formula & symmetry & functional & result \\
\hline
beta-brass (ZnCu) & - & DFT (r2SCAN) & nearest neighbours (Cu–Zn) 2.53 Å \\
Y4Ru7Ge6 & Im-3m & DFT (r2SCAN) & nearest neighbours (Ru–Ge) 2.58 Å; nearest neighbours (Y–Ru) 2.95 Å \\
Cu$_2$Li$_2$CsBr$_6$ & C2/m & r²SCAN+U+rVV10 & nearest neighbours (Cu–Br) 2.40 Å; nearest neighbours (Li–Br) 2.54 Å; nearest neighbours (Cs–Br) 3.57 Å \\
La3Pd4Ag2 & C2/m & DFT (r2SCAN) & nearest neighbours (Pd–Ag) 2.75 Å; nearest neighbours (Pd–Pd) 2.75 Å; nearest neighbours (La–Pd) 2.85 Å \\
Cu$_2$CaAs$_2$ & P4/nmm & DFT (r2SCAN) & nearest neighbours (Cu–As) 2.36 Å; nearest neighbours (Ca–As) 3.13 Å \\
CrTi$_2$B$_6$ & P6/mmm & DFT (r2SCAN) & nearest neighbours (B–B) 1.73 Å; nearest neighbours (Cr–B) 2.35 Å; nearest neighbours (Ti–B) 2.36 Å \\
IrSc$_2$Si & P2$_1$/m & DFT (r2SCAN) & nearest neighbours (Ir–Si) 2.60 Å; nearest neighbours (Sc–Ir) 2.68 Å \\
Ga$_3$Pd$_{12}$Mg & P4/mmm & DFT (r2SCAN) & nearest neighbours (Pd–Ga) 2.73 Å; nearest neighbours (Pd–Pd) 2.73 Å; nearest neighbours (Mg–Pd) 2.76 Å \\
FePtInO6 & P42nm & r²SCAN+U & nearest neighbours (Pt–O) 1.91 Å; nearest neighbours (Fe–O) 1.98 Å; nearest neighbours (In–O) 2.09 Å \\
AlGaNi$_6$ & P4/mmm & DFT (r2SCAN) & nearest neighbours (Ni–Al) 2.49 Å; nearest neighbours (Ni–Ni) 2.49 Å; nearest neighbours (Ni–Ga) 2.50 Å \\
In2Ga4Sn3 & C2/m & DFT (r2SCAN) & nearest neighbours (Ga–Ga) 2.65 Å; nearest neighbours (In–Ga) 2.87 Å; nearest neighbours (Ga–Sn) 2.88 Å \\
C16H11Cl2CuN3O2 & P-1 & r²SCAN+rVV10 & nearest neighbours (C–H) 1.08 Å; nearest neighbours (C–O) 1.21 Å; nearest neighbours (C–N) 1.33 Å; nearest neighbours (C–C) 1.38 Å; nearest neighbours (Cu–N) 1.98 Å; nearest neighbours (Cu–Cl) 2.23 Å \\
GaIn$_4$Zr$_5$ & P4/mmm & DFT (r2SCAN) & nearest neighbours (Zr–Ga) 2.92 Å; nearest neighbours (In–In) 3.12 Å; nearest neighbours (Zr–Zr) 3.12 Å \\
Ba2CeWO6 & P-1 & r²SCAN+U & nearest neighbours (W–O) 1.92 Å; nearest neighbours (Ce–O) 2.34 Å; nearest neighbours (Ba–O) 2.76 Å \\
Ti$_2$Fe$_4$BaO$_{11}$ & C2/c & r²SCAN+U & nearest neighbours (Ti–O) 1.82 Å; nearest neighbours (Fe–O) 1.91 Å; nearest neighbours (Ba–O) 2.79 Å \\
Pd$_3$Ca$_2$Ge$_2$ & C2/m & DFT (r2SCAN) & nearest neighbours (Pd–Ge) 2.49 Å; nearest neighbours (Ca–Ge) 3.03 Å \\